[MACE-MPA-0 (machine-learned potential)] C14 Laves phase YbCd2, (10-10)-oriented surface, 10.2 Å thin film: E_surf = 0.6 J/m²
[SevenNet-0 (machine-learned potential)] Ir8Rh (I4/mmm), (100) surface, 4.1 Å film: E_surf = 2.6 J/m²
[r2SCAN] MgYPt2Si2 (P-3m1), (11-20)-oriented surface, 10.5 Å thin film: E_surf = 1.5 J/m²
[HSE06] TaRu3 (R-3m), (0001)-oriented surface, 15.4 Å thin film (remark: doubtful: it includes the strain energy of another functional's geometry): E_surf = 2.4 J/m²
[r2SCAN] Sc2MnRh3 (P-3m1), (10-10) surface, 11.5 Å film: E_surf = 2.1 J/m²
[PBEsol] Zr5S2 (C2/c), (001)-oriented surface, 15.9 Å thin film: E_surf = 1.8 J/m²
[HSE06] Sc4CP2 (Pbam), (010)-oriented surface, 15.5 Å thin film (remark: doubtful: it includes the strain energy of another functional's geometry): E_surf = 1.7 J/m²
[r2SCAN] Ru2Al3 (I4/mmm), (101) surface, 9.0 Å film: E_surf = 2.7 J/m²